DFT results

P adatom on a freestanding 2H-MoSe2 monolayer was studied in r²SCAN+rVV10 (remark: the same atoms are lower as another defect; not checked against measurements), where its binding energy of the free neutral atom to the sheet (positive if bound) equals 0.53 eV. An Al atom (in C2H6Al; bonded to 2 C, and to O and 2 Ru of the surface) of reacted AlMe3 (split into C2H6Al (on O and Ru) and CH3 (on Ru)) on (2×2)-O/Ru(0001) (0.25 ML, hcp hollow) (surface concentration Γ = 0.99 nm⁻²) was studied in PBEsol ΔSCF on r²SCAN+rVV10 geometries (remark: its lab check passed, but had no case like this; its calibration, in a metal, may not carry over; other products may be lower), where its Al 2p3/2 core-electron binding energy (CEBE) from E_F on a scale anchored to one measured line equals 72.82 eV. Within optB88-vdW//rev-vdW-DF2, tailed-C7 adsorbed on Ir(211) (tailed-C7: a ring of six bare carbon atoms with a seventh on it) (remark: the same calculation in rev-vdW-DF2 missed its lab check) is found to have a formation energy ΔE_f with respect to gaseous CH4 and H2 of 11.76 eV. The complex formed by a silicon-on-hafnium antisite defect and the oxygen vacancy in hafnon (hafnium silicate) (charge +2, Cs symmetry, local vibrational mode: the highest of 5, mostly of atoms other than the defect's Si, in a phonon gap) was studied in r²SCAN, where its kinetic energy distribution (KED) fraction for one oxygen atom in the vicinity of the defect equals 0.03, its modal KE fraction (nearby Si, lower value of 2) equals 0.03 and its fractional contribution to the mode's kinetic energy from the smaller contributor of 2 oxygen atoms 1.89 Å from the defect's silicon equals 0.03. Within HSE06 on r²SCAN geometries, an In atom (bonded to 6 O at 2.14 to 2.24 Å) in amorphous InGaZnO_x (In/Ga/Zn molar ratio 3/1/2) (sample 2, generated by quenching, no defect introduced) (remark: such values missed their lab check, which had only other elements; a learned potential made the glass) is found to have a ¹¹⁵In C_Q of 145 MHz. Within r²SCAN on r²SCAN+rVV10 geometries, a surface O atom (bonded to H and Ga, and to Ti of the adsorbate; 0.9 Å below the adsorbate-free surface's top heavy atom) beside the adsorbed product of the step O-H* + TiCl4 → O-TiCl3* + HCl on a-InGaZnO4 (6.9 OH/nm²) (surface concentration Γ = 0.86 nm⁻²) (remark: one small patch, and a learned potential made the glass; the surface is metastable, as it has a lower form; the product may have lower forms) is found to have a net Bader charge of the oxygen atom in the ground state of -1.27 e and an O Bader charge (core-hole state, incl. hole charge) of -0.84 e. atomic H adsorbed on hydroxylated bixbyite In2O3(111), with 3.4 bridging OH per nm² (at an adsorbate coverage of 0.56 per square nanometre) was studied in RPBE-D3//r²SCAN+rVV10 (remark: not checked against measurements; a self-trapped state could be lower; the gap nearly closes, so it's sensitive to the cell and method), where its E_slab+ads − E_slab − E_ads,free equals -2.95 eV and its E(adsorbate/surface) − E(surface) − ½E(H2) equals -0.66 eV. The reaction O-Hf(NEtMe)3* → O-HfH(NEtMe)2* + MeN=CHMe (β-hydride elimination; following O-H* + Hf(NEtMe)4 → O-Hf(NEtMe)3* + HNEtMe; the grafted Hf is bonded to one O and one OH of the surface) on SiO2(101) surface (α-cristobalite) bearing 4.9 OH/nm² as single silanols (surface cell area 1.63 nm²) was studied in r²SCAN+rVV10 (remark: the saddle may be that of another motion), where its Bader charge of reacting Hf (TS) equals 2.52 e, its Bader charge of reacting C (TS) equals 0.71 e, its Bader charge of reacting N (TS) equals -1.33 e and its Bader charge of reacting H (TS) equals -0.57 e.